Simulation summary

Crystal & Space group & System & Theory & Remark & Result \\
\hline
Al$_3$GaP$_2$Sb$_2$ & R3m, No. 160 & shear strain of +1.2% between the [11$\bar{2}$0] and [1$\bar{1}$00] directions & PET-MAD-S 1.6 (machine-learned potential) & - & energy relative to the unstrained cell 0.449 meV/atom; shear stress 0.456 GPa \\
ordered SrSe$_{0.8}$Te$_{0.2}$ & Immm, No. 71 & uniaxial strain ε = +1.2% along [001] & BEEF-vdW & - & energy relative to the unstrained cell 0.789 meV/atom; uniaxial stress, positive in tension 0.665 GPa \\
MoMgN$_2$ & P6$_3$/mmc, No. 194 & ε$_{biax}$ = +2.4% in the (11$\bar{2}$0) plane & SCAN & - & energy relative to the unstrained cell 19.58 meV/atom; mean in-plane stress, positive in tension 13.17 GPa \\
ordered BaSe$_{0.25}$Te$_{0.75}$ & Pmmm, No. 47 & ε$_{biax}$ = -0.8% in the (001) plane & r2SCAN meta-GGA & - & energy relative to the unstrained cell 1.088 meV/atom; mean in-plane stress, positive in tension -0.515 GPa \\
hexagonal GaS & - & [11$\bar{2}$0] axis strained by +3%, remaining dimensions unchanged & rVV10 & - & energy relative to the unstrained cell 6.268 meV/atom; uniaxial stress, positive in tension 2.904 GPa \\
ordered Sn$_{0.8}$Ge$_{0.2}$Te & I4, No. 79 & shear strain of +1.12% between the [100] and [001] directions & PET-OMat-S (machine-learned potential) & - & energy relative to the unstrained cell -1.199 meV/atom; shear stress -0.122 GPa \\
Lu2CrO6 & I-42m & +1.5% shear strain between [110] and [001] & r2SCAN meta-GGA & - & energy relative to the unstrained cell 0.243 meV/atom; shear stress 0.404 GPa \\
Mg3ZnO4 & Pm-3m & -1.5% uniaxial strain along [111] & MACE-MPA-0 (machine-learned potential) & - & energy relative to the unstrained cell 1.970 meV/atom; uniaxial stress, positive in tension -4.272 GPa \\
ordered Hf$_{0.75}$Ti$_{0.25}$O$_2$ & C2/m, No. 12 & ε$_{biax}$ = -0.8% in the (001) plane & SevenNet-0 (machine-learned potential) & - & energy relative to the unstrained cell 1.344 meV/atom; mean in-plane stress, positive in tension -2.213 GPa \\
ZnSr$_2$BaSi$_2$O$_8$ & P$\bar{3}$m1, No. 164 & ε$_{biax}$ = -0.75% in the (11$\bar{2}$0) plane & r2SCAN meta-GGA & - & energy relative to the unstrained cell 1.088 meV/atom; mean in-plane stress, positive in tension -1.792 GPa \\
ordered Ga$_{0.75}$Al$_{0.25}$N & R3m, No. 160 & [11$\bar{2}$0] axis strained by +1.6%, remaining dimensions unchanged & DFT (PBEsol) & - & energy relative to the unstrained cell 3.217 meV/atom; uniaxial stress, positive in tension 5.705 GPa \\
B$_4$N$_3$As & P3m1, No. 156 & ε$_{biax}$ = +2.4% in the (0001) plane & PET-MAD-S 1.6 (machine-learned potential) & - & energy relative to the unstrained cell 11.74 meV/atom; mean in-plane stress, positive in tension 10.68 GPa \\
C40 CrSi2 & P6222 & -3% biaxial strain in the (0001) plane & DFT-LDA & - & energy relative to the unstrained cell 32.53 meV/atom; mean in-plane stress, positive in tension -16.47 GPa \\
In2Ga2AlAs5 & I-4m2 & -1.6% biaxial strain in the (001) plane & DFT (PBEsol) & - & energy relative to the unstrained cell 3.852 meV/atom; mean in-plane stress, positive in tension -1.586 GPa \\
Pb3ZnSTe2Se & Pm & +2.4% uniaxial strain along [001], other dimensions held & DFT (PBEsol) & - & energy relative to the unstrained cell 2.670 meV/atom; uniaxial stress, positive in tension 1.146 GPa \\
Ca$_3$SiO & Imma, No. 74 & uniaxial strain ε = -2.4% along [010] & PET-MAD-S 1.6 (machine-learned potential) & - & energy relative to the unstrained cell 5.013 meV/atom; uniaxial stress, positive in tension -3.267 GPa \\
ordered AlP$_{0.6}$As$_{0.4}$ & R3m, No. 160 & ε$_{biax}$ = +1.2% in the (0001) plane & GFN1-xTB (tight binding) & - & energy relative to the unstrained cell 2.749 meV/atom; mean in-plane stress, positive in tension 1.666 GPa \\
tetragonal Rb$_2$KTeH & P4/mmm & +1% axial strain in the [100] direction & WC & - & energy relative to the unstrained cell 0.280 meV/atom; uniaxial stress, positive in tension 0.320 GPa \\
Bi$_2$CaSrO$_6$ & R3, No. 146 & -2.25% biaxial (10$\bar{1}$0) strain at constant perpendicular cell length & DFT (PBEsol) & - & energy relative to the unstrained cell 9.915 meV/atom; mean in-plane stress, positive in tension -4.927 GPa \\
ordered RuAl$_{0.75}$In$_{2.25}$ & P1, No. 1 & ε$_{biax}$ = +1.2% in the (001) plane & r²SCAN+D3(BJ)-ATM & - & energy relative to the unstrained cell 3.179 meV/atom; mean in-plane stress, positive in tension 1.992 GPa \\
AlCu & Pm$\bar{3}$m, No. 221 & ε$_{biax}$ = +1.6% in the (001) plane & PET-OMat-S (machine-learned potential) & - & energy relative to the unstrained cell -0.262 meV/atom; mean in-plane stress, positive in tension -0.140 GPa \\
Ba2HfZrO6 & P4/mmm & -1.6% biaxial strain in the (001) plane & r2SCAN meta-GGA & - & energy relative to the unstrained cell 9.522 meV/atom; mean in-plane stress, positive in tension -6.616 GPa \\
PbVO$_2$ & R$\bar{3}$m, No. 166 & uniaxial strain ε = +3% along [1$\bar{1}$00] & r2SCAN meta-GGA & doubtful & energy relative to the unstrained cell -16.54 meV/atom \\
ZnS & P3m1, No. 156 & ε$_{biax}$ = -1% in the (10$\bar{1}$0) plane & PET-MAD-S 1.6 (machine-learned potential) & - & energy relative to the unstrained cell 1.556 meV/atom; mean in-plane stress, positive in tension -1.321 GPa \\